crystal, symmetry, case, functional, A_iso(¹³C) [MHz], b(¹³C) (where A∥ = a + 2b) [MHz], spin-up minus spin-down electron count in the atom's Voronoi cell [electrons]
4H-silicon carbide, -, "nearest-neighbor Al_{Si}–Al_{Si} pair, 4H polytype, charge -1, spin 1/2, on the hexagonal site of Si and the hexagonal site of Si, about Cs symmetry, nucleus: C with 4 Si at 1.88 to 1.89 Å, 3.0 Å from the atom with the most spin, mean of 2 alike", PBEsol on HSE06 geometries, 0.98, 2.45, 0.021
carbon, Fd-3m, "nearest-neighbor Al_{C}–Be_{C} pair, charge 0, spin 1/2, about Cs symmetry, nucleus: C with 4 C at 1.50 to 1.55 Å, 1.5 Å from the atom with the most spin", PBEsol on HSE06 geometries, -8.04, 1.44, 0.006